Calculated properties

Compound  Space group  System  Theory  Remark  Result
Hf4NbW3C6  P1  -  DFT-PBEsol  -  density of states N(E) averaged over approximately EF ± 0.4 eV 0.367 states/eV per atom; ΔH_mix relative to Hf2W2C3 (C2/m) and Hf2Nb2C3 (C2/m) -1.163 meV/atom
CuGeAsS  R3m  -  r²SCAN-L  -  density of states N(E) averaged over approximately EF ± 0.4 eV 0.106 states/eV per atom
HfV2P  Cmcm  point defect Vac_V^{×}, 24 atoms per supercell  DFT-r2SCAN  -  density of states N(E) averaged over approximately EF ± 0.4 eV 0.677 states/eV per atom
In6Ga2N5As3  P3m1  point defect V_In^{×} (site 3 of 6), 48 atoms per supercell  DFT-HSE06  -  density of states N(E) averaged over approximately EF ± 0.4 eV 0.197 states/eV per atom
La2Ni4GeP3  Cmm2  point defect Sb_P (site 3 of 3), 1 of 9 replaced  AM05  -  density of states N(E) averaged over approximately EF ± 0.4 eV 0.497 states/eV per atom
Ti2Ta2Ru3Cu  R3m  -  BEEF-vdW  -  density of states N(E) averaged over approximately EF ± 0.4 eV 0.785 states/eV per atom
ScPtPdNi  Pmmm  point defect V_Ni^{×}, 32 atoms per supercell  N12  -  density of states N(E) averaged over approximately EF ± 0.4 eV 0.885 states/eV per atom; spin polarisation in the vicinity of the Fermi level -1.48 %; total spin moment ms of the cell 0.184 μB; maximum atom-resolved spin moment 0.027 μB
Sr2PdSn3  Fmmm  Li substituting for Pd, 1 in 4  DFT (LDA)  -  density of states N(E) averaged over approximately EF ± 0.4 eV 0.419 states/eV per atom
Sr2ZrTaO6  P-1  point defect In_Ta, 1 of 4 replaced  TM  -  density of states N(E) averaged over approximately EF ± 0.4 eV 0.146 states/eV per atom
Ba2CuO2F2  I4/mmm  -  DFT-PBEsol  -  density of states N(E) averaged over approximately EF ± 0.4 eV 0.117 states/eV per atom
Eu2Co3RuSi4  C222  -  DFT-PBEsol  -  density of states N(E) averaged over approximately EF ± 0.4 eV 1.613 states/eV per atom; spin polarisation in the vicinity of the Fermi level 68.17 %; modulus of rigidity (Hill average) 85.47 GPa; Young's modulus (Voigt–Reuss–Hill average) 209.6 GPa; highest Γ-point phonon frequency of the simulation cell 416.3 cm⁻¹; maximum atom-resolved spin moment 6.601 μB
Hf6MnSn2  P-62m  -  DFT-PBEsol  -  density of states N(E) averaged over approximately EF ± 0.4 eV 0.889 states/eV per atom
Au4InSb3  Cmmm  -  SOGGA  -  density of states N(E) averaged over approximately EF ± 0.4 eV 0.430 states/eV per atom
Be17Ta2  R-3m  point defect V_Ta^{×}, 38 atoms per supercell  HISS  -  density of states N(E) averaged over approximately EF ± 0.4 eV 0.143 states/eV per atom
Ti2WTa2C5  R3m  point defect C_i^{×}, 40 atoms per supercell  r²SCAN+SOC  -  density of states N(E) averaged over approximately EF ± 0.4 eV 0.240 states/eV per atom
hcp Au  P63/mmc  Cu substituting for Au, 1 in 36  OFR2  doubtful  density of states N(E) averaged over approximately EF ± 0.4 eV 0.319 states/eV per atom